Calculated properties

amorphous ternary oxide containing indium and zinc in a mole ratio of 1 to 2, O atom (neighbours Zn at 2.04 Å (which has 5 O), In at 2.10 Å (5 O), In at 2.15 Å (6 O); 3.18 Å from the defect) at an O vacancy (charge +1; the missing O was bonded to 2 In and 1 Zn; nearest metals Zn at 1.7 Å, In at 2.1 Å, In at 2.1 Å, Zn at 2.9 Å and Zn at 3.2 Å) | DFT (r2SCAN) (remark: not checked against measurements; a learned potential made the glass; this form is never the stable one in HSE06) | ¹⁷O Fermi contact term -28.0 MHz | principal value of A(¹⁷O) with the smallest magnitude -14.7 MHz | principal ¹⁷O hyperfine coupling constant of intermediate magnitude -15.0 MHz | oxygen-17 principal hyperfine parameter A of largest magnitude -54.2 MHz
TiI4 adsorbed on the clean Cu(111) surface, intact molecule, surface coverage 1.14 nm^-2 | r2SCAN+rVV10 | net charge of the adsorbed species by Bader partitioning -0.38 e | ΔΦ -0.35 eV | absolute net spin population of the adsorbate from Hirshfeld analysis 1.36 Bohr magnetons
InGaZnO4 (amorphous, initially bare) after HF adsorption to a surface coverage of 12.0 per square nanometer, removal of one surface atom as GaF3(g), 1.16 nm² surface cell | r2SCAN+rVV10 (remark: not checked against measurements; a rebuilt layer, which a real surface needn't reach; an upper bound; one patch of a glass that a learned potential made) | E_rem, lowest value among the sites found, any ligands sourced from the surface 4.12 eV
amorphous indium gallium zinc oxide with an atomic ratio of In:Ga:Zn = 2:1:1, O atom (bonded to 2 In, 1 Ga and 1 Zn; 3.11 Å from the defect) at an O vacancy (charge +2; the missing O was bonded to 2 In and 1 Zn; nearest metals In at 2.5 Å, In at 2.5 Å, Zn at 2.6 Å, Ga at 2.7 Å and Ga at 3.4 Å) | HSE06 on r2SCAN geometries (remark: such values missed their lab check; a learned potential made the glass; the sign means little, as η is near 1) | NQCC C_Q for ¹⁷O -2.15 MHz
gaseous Sn(nBu)Cl3, name: butyltrichlorotin | ωB97X-D3(BJ) | charge on the Sn atom from Hirshfeld population analysis (HPA) 0.54 e | Hirshfeld charge on the butyl ligand 0.03 e | Hirshfeld atomic charge of each Cl -0.19 e
the 180° domain wall on (10-10) in wurtzite ZnO, the zigzag inversion boundary IDB* | HSE06 on r2SCAN+rVV10 geometries (remark: not checked against measurements) | γ_DW 144.2 mJ/m² | E_a for one-step motion of the whole domain wall, per unit area 231.2 mJ/m²
wurtzite ZnO with Cd on 41.7% of the cation sites, stress-free, one quasi-random Zn28Cd20O48 cell, lowest unconstrained path found for polarization reversal in 48 formula units | DFT (r2SCAN) (remark: not checked against measurements) | polarization switching barrier 49.6 meV per formula unit
Si, Al_i center, net magnetization 1 μB (q = +2), 0 μB (q = +1) | HISS (remark: such values missed their lab check) | reorganization energy in charge state +2, from the optimized geometry of charge state +1 0.01 eV | HR factor, q = +2, starting at the q = +1 geometry 0.31 | effective mode energy in charge state +2, one-dimensional +2/+1 configuration coordinate 35 meV | reorganization energy in charge state +1, from the optimized geometry of charge state +2 0.01 eV | HR factor, q = +1, starting at the q = +2 geometry 0.30 | effective mode energy in charge state +1, one-dimensional +2/+1 configuration coordinate 35 meV
orthorhombic HfO2 (space group Pbca, antipolar), +1% biaxial strain relative to the polar phase's (111) plane, lowest-energy orientation for this phase | r2SCAN+rVV10 | V/N_cation 33.36 Å^3 | σ_∥ (mean in-plane stress, tensile positive) 5.1 GPa
adsorbate layer of CHC on Mo5Si3(110) with Si termination, surface cell area 1.01 nm² | rev-vdW-DF2 (remark: the surface itself rearranges; at best metastable in rev-vdW-DF2; a forced packing, past saturation) | work function at an adsorbate density of 12.9 nm⁻² 3.48 eV | average net Bader charge on each adsorbate at 12.9 nm^-2 -1.03 e
Cu2O(100) slab with 5.6 bridge-bonded OH per nm² (native Cu oxide model), reaction O-H* + HfCp2Cl2 → O-Hf(C5H5)2Cl* + HCl (HfCp2Cl2 = dichlorobis(cyclopentadienyl)hafnium), 1.43 nm² surface unit cell, gas-phase pressure of 10 Pa | transition-state theory on optB88-vdW//r2SCAN+rVV10 (remark: r2SCAN+rVV10 missed its lab check on sticking probabilities) | Arrhenius parameter E_a for the rate constant from the adsorbed state at 250 °C 0.49 eV | log10 of the surface reaction rate constant relative to the adsorbed state, k in s⁻¹, T = 250 °C 8.1 | log10 of the backward rate constant (s⁻¹) at 250 °C 10.8 | log10 of the reaction probability per impingement at T = 250 °C -0.3
gaseous AlMe2Cl, name: chlorodimethylaluminium (DMAC) | ωB97M-V//ωB97X-D3(BJ) | vertical ionization energy 10.16 eV | adiabatic ionization energy 9.51 eV
ilmenite-type YAlO3, stress-free | HSE06 on r2SCAN+rVV10 geometries (remark: not checked against measurements; the ilmenite-type cell's phonons weren't tested) | energy relative to perovskite 886.6 meV per formula unit
Al3Sc (space group Pm-3m), Cl_i center, 1 bar Cl2 atmosphere, in the absence of compound formation | PBEsol on rescaled r2SCAN geometries (remark: not checked against measurements) | log10 of the chlorine solubility (atoms per host atom) at 100 °C -46.4 | log10 of the chlorine solubility (atoms per host atom) at 400 °C -27.3 | log10 of the chlorine solubility (atoms per host atom) at 800 °C -18.3
free-standing ZrO2 slab (parent phase: monoclinic P21/c, orientation: (001), cation layers: 6), clean film held at -1.5% biaxial lattice strain | r2SCAN+rVV10 (remark: not checked against measurements) | avg. cation Bader charge, cation layer no. 1 from surface, avg. of both faces 2.60 e | avg. cation Bader charge, cation layer no. 2 from surface, avg. of both faces 2.67 e | avg. cation Bader charge, cation layer no. 3 from surface, avg. of both faces 2.67 e
amorphous Al2O3 with 7.2 OH per nm², O atom (bonded to C, and to Al of the surface) of intact adsorbed tBuCOOH, coverage 0.90 per nm² | HSE06 ΔSCF on r2SCAN+rVV10 geometries (remark: one small patch, and a learned potential made the glass; the surface is metastable, as it has a lower form) | O 1s binding energy (referenced to the vacuum level of the adsorbate-free surface, calibrated to one measured line) 538.33 eV | oxygen 1s core-electron binding energy shift (ΔCEBE) from the same level in the substrate 2.34 eV
(431) twin interface in C11b MoSi2 | DFT (r2SCAN) | nearest-neighbor Mo-Mo distance (shortest) 3.04 Å | closest Mo-Si approach 2.41 Å | nearest-neighbor Si-Si distance (shortest) 2.39 Å
Re2Al (space group I4/mmm), random distribution of aluminum vacancies, Al-site fraction 19%, overall site fraction 6.2/100, no phonons, direction-averaged | PBEsol + Kubo-Greenwood (remark: not checked against measurements; a cell changed shape, which a film might not allow) | residual resistivity ρ_0 52.4 micro-ohm cm | residual resistivity per unit defect concentration 8.5 μΩ cm per % of sites
a single Ir adatom on Ti(0001) under 1.5% of biaxial tension | RPBE (remark: not checked against measurements) | adatom migration barrier for hopping in the most favorable direction 0.287 eV
amorphous SiO2 with 4.1 OH/nm², reaction O-SiPh(OMe)2* + H2O → O-SiPh(OH)(OMe)* + MeOH (co-reactant's ligand exchange; following O-H* + SiPh(OMe)3 → O-SiPh(OMe)2* + MeOH; the grafted Si is bonded to one O of the surface), 1.45 nm² surface cell | transition-state theory on rev-vdW-DF2//r2SCAN+rVV10 (remark: r2SCAN+rVV10 missed its lab check on barriers; a higher saddle may lie on the way; one patch of a glass that a learned potential made) | log10(rate/s⁻¹) per free site from the gas at 1 Torr, 100 °C -7.0 | log10(rate/s⁻¹) per free site from the gas at 1 Torr, 200 °C -5.4 | log10(rate/s⁻¹) per free site from the gas at 1 Torr, 300 °C -4.3 | log10(rate/s⁻¹) per free site from the gas at 1 Torr, 400 °C -3.5 | lg(k/s⁻¹), adsorbed state → TS, at 100 °C -2.8 | lg(k/s⁻¹), adsorbed state → TS, at 200 °C 0.2
B atom occupying an Ti site in amorphous Ti42C17N41, unweighted average over sites | DFT (r2SCAN) (remark: not checked against measurements; a learned potential made the glass; some hops differ from the host atom's; sites were chosen for an easy hop of the host's atom) | binding energy to a neighboring Ti vacancy (positive = attractive) 0.37 eV | vacancy-hop activation energy relative to Ti self-diffusion (migration barrier difference minus binding energy) 0.44 eV
gas-phase reaction TaCl4(hmds) → TaCl4 + hmds, hmds: bis(trimethylsilyl)amido | a collision-limit estimate on CCSD(T)//PBE0-D3(BJ) (remark: not checked against measurements) | upper-limit estimate of log10(k_∞ / s⁻¹) at T = 200 °C -20.3 | upper-limit estimate of log10(k_∞ / s⁻¹) at T = 300 °C -13.0 | upper-limit estimate of log10(k_∞ / s⁻¹) at T = 400 °C -7.9
Mg substituting for one Ru atom at a depth of 4.2 Å in Ru(0001) | RPBE on rescaled rev-vdW-DF2 geometries (remark: the same calculation in rev-vdW-DF2 missed its lab check on pure metals) | E_sub (Mg replacing Ru, solid Mg and Ru as references) 0.61 eV
hafnium atom replacing zirconium in a free-standing 1T-ZrSe2 monolayer | hybrid DFT (HSE06) (remark: such sites, shapes and spins missed their lab check) | net magnetic moment from spin at q = +2 0.0 Bohr magnetons | distance from Hf to the nearest Se atom, charge state q = +2 2.61 Å | Bader charge of the Hf atom in charge state +2 2.12 e | net magnetic moment from spin at q = 0 0.0 Bohr magnetons | distance from Hf to the nearest Se atom, charge state q = 0 2.68 Å | Bader charge of the Hf atom in charge state 0 2.14 e
WC (space group P-6m2), free-standing 1.75 nm thick (11-20) film, 12 atomic layers | PBEsol on rescaled r2SCAN geometries (remark: functionals differ widely on its moments) | maximum magnetic moment per atomic site 0.00 Bohr magnetons
the (1 1 12)[1-10] symmetric tilt grain boundary in C11b WSi2 | DFT (r2SCAN) | largest interstitial void radius, measured to the nearest nucleus 2.07 Å
the gas-phase dissociative electron attachment e⁻ + FeCl → Fe + Cl⁻ | PBE0-D3(BJ)//ωB97X-D3(BJ) (remark: not checked against measurements; a ground state's spin is unsure) | thermochemical threshold at 0 K 0.17 eV
the first transition state in the aqueous cleavage of the Si-Ge bond of SiH2(GeH3)-GeH3 (a cluster model of SiGe) by OH⁻ with N(CH3)4⁺, 3 further explicit waters, etchant at 1 mol/L, its parts already together, associative path; at this point: Si-O forms | B3LYP-D4/C-PCM (remark: a structure keeps a stray imaginary mode; the vibrations don't confirm a saddle) | distance between the central Si and the leaving Ge 2.385 Å | imaginary-mode frequency ν_i (magnitude) 11 1/cm | length of the partially formed Si-O bond 2.319 Å | angle of the bond being formed to the leaving-group bond 82 deg
reaction Mo(N(CH3)2)2* + H* → Mo(N(CH3)2)* + HN(CH3)2* on Mo(110) | rev-vdW-DF2 (remark: this method missed its lab check; the saddle is only one stage's, and another may be higher; DFT didn't follow the whole path) | activation energy relative to the separately adsorbed reactants 1.73 eV
Ge-substituted wurtzite Al0.75Sc0.25N (cation-site fraction 12.5%) with compensating cation vacancies (cation-site fraction 4.17%), unstressed, one Al28Sc12Ge6N48 SQS, uniform polarity inversion across the flat-layer hexagonal state | r2SCAN+rVV10 | V/N_cation at the transition state 21.53 Å^3 | c/a ratio at the transition state 1.268 | calculated bandgap (at the transition state) 2.54 eV
gas-phase dissociative ionization e⁻ + BH3(OMe2) → BH3⁺ + Me2O + 2 e⁻ | ωB97M-V//ωB97X-D3(BJ) (remark: not checked against measurements) | thermochemical threshold at 0 K 12.65 eV
bare W(110), reaction [C2H6N]* + HfCp(OMe)3 → OMe* + [C2H6N]Hf(C5H5)(OMe)2 (HfCp(OMe)3 = (cyclopentadienyl)trimethoxohafnium) at a full inhibitor layer of bis(dimethylamino)dimethylsilane (bound by SiMe2(NMe2)2 → SiC4H12N* + C2H6N*; 1.3 per nm²), 1.48 nm² cell, gas at 10 Pa | transition-state theory on r2SCAN+rVV10 (remark: not checked against measurements; a structure isn't fully relaxed; from a constrained structure, not a true saddle; with estimated vibrations) | log10 of the net turnover frequency in s⁻¹ at 150 °C, neglecting competing reactions -18.5 | log10 of the net turnover frequency in s⁻¹ at 250 °C, neglecting competing reactions -16.4 | log10 of the net turnover frequency in s⁻¹ at 350 °C, neglecting competing reactions -15.0